Simulation summary

PdAuSn8 (C222) by r2SCAN meta-GGA → cell volume per atom 25 Å^3/atom